First-principles data

[vdW-DF2] bismuth thallium selenide BiTlSe3 in R3m, no. 160: lowest zone-centre optic mode frequency (negative when imaginary) = 15.77 cm^-1
[r2SCAN] beta-Si3N4 in P63/m: lowest zone-centre optic mode frequency (negative when imaginary) = 185.0 cm^-1
[PET-MAD-S 1.6 (machine-learned potential)] Mg2Y2HgAu3 in I4mm: lowest zone-centre optic mode frequency (negative when imaginary) = 29.78 cm^-1
[PET-OMAD-S+D3(BJ) (machine-learned potential)] Swarts reagent in Ama2, no. 40, at 0.5 GPa: lowest zone-centre optic mode frequency (negative when imaginary) = 69.82 cm^-1
[EAM (force field)] Au-Ag compound AuAg3 in I4/mmm, no. 139, -3% biaxial strain in the (001) plane, other dimensions held: lowest zone-centre optic mode frequency (negative when imaginary) = 112.1 cm^-1
[MACE-MPA-0 (machine-learned potential)] RuIn3 in P42/mnm, +0.8% uniaxial strain along [110]: lowest zone-centre optic mode frequency (negative when imaginary) = 46.64 cm^-1
[rev-vdW-DF2] cesium lithium selenide CsLiSe in P4/nmm, no. 129: lowest zone-centre optic mode frequency (negative when imaginary) = 57.26 cm^-1
[PBEsol] Zn2CaSeO6 in R3, no. 146: lowest zone-centre optic mode frequency (negative when imaginary) = 98.93 cm^-1, mean high-frequency relative permittivity = 4.428, static refractive index n(0) averaged over directions = 2.104, ne − no = -0.043
[PBEsol] LaPdIn3 in I4mm: lowest zone-centre optic mode frequency (negative when imaginary) = 41.61 cm^-1, phonon-limited basal-plane resistivity at room temperature = 28.30 μΩ-cm, c-axis electron-phonon resistivity at room temperature = 38.60 μΩ-cm, total EPC strength λ = 0.555, electron mean free path λ (300 K) = 5.556 nm
[HISS] Sc-Rh-Ni-In compound ScRhNiIn in F-43m, no. 216: lowest zone-centre optic mode frequency (negative when imaginary) = 132.4 cm^-1
[HSE06] potassium tantalum bismuth oxide K3Ta2BiO9 in P-3m1, no. 164: lowest zone-centre optic mode frequency (negative when imaginary) = 136.8 cm^-1
[PET-OMat-S (machine-learned potential)] Ag2CdSnSTe3 in Cm: lowest zone-centre optic mode frequency (negative when imaginary) = 29.46 cm^-1
[PBEsol] AgBC4N4 in P-43m: lowest zone-centre optic mode frequency (negative when imaginary) = 54.85 cm^-1, mean high-frequency relative permittivity = 2.632, static refractive index n(0) averaged over directions = 1.622, ne − no = 0.000
[r2SCAN] silver silicide Ag5Si in P-62m, no. 189: lowest zone-centre optic mode frequency (negative when imaginary) = 69.33 cm^-1
[SevenNet-0 (machine-learned potential)] strontium ruthenium phosphide SrRuP in P4/nmm, no. 129, -2.4% biaxial strain in the (001) plane, other dimensions held: lowest zone-centre optic mode frequency (negative when imaginary) = 71.88 cm^-1
[PBEsol] hafnium(IV) oxide in Pca2_1, no. 29: lowest zone-centre optic mode frequency (negative when imaginary) = 120.0 cm^-1, average lattice thermal conductivity at room temperature = 11.40 W/(m·K), mean κ_lat of the monoisotopic crystal at room temperature = 11.44 W/(m·K); vs experimental value: HfO2 (phase not stated): thermal conductivity 1.73 W/(m K) (ceramic, density 9.0 g/cm3)